Computed values

Within PBEsol on HSE06 geometries, an Y–Al defect pair (Y_La–Al_La) in A-type La₂O₃ (charge -1, spin 1/2, about Cs symmetry, nucleus: La with 7 O at 2.37 to 2.82 Å, 5.21 Å from the atom with the most spin) (remark: the isotropic part lacks core polarization) is found to have an isotropic ¹³⁹La hyperfine coupling a of -1.73 MHz and an axial ¹³⁹La hyperfine coupling b (A∥ = a + 2b) of 4.17 MHz.